First-principles data

Q: What does LDA give for Sc$_4$AlInN$_6$ [C2/m] (remark: doubtful: it includes the strain energy of another functional's geometry)?
A: The formation energy per atom is -1.73 eV/atom.

Q: What does PET-MAD-S 1.6 (machine-learned potential) give for a 2D sheet of NbMoSe$_4$ [Pmma] (1 ML) (remark: doubtful: it includes the strain energy of another functional's geometry)?
A: The formation energy per atom is -0.85 eV/atom.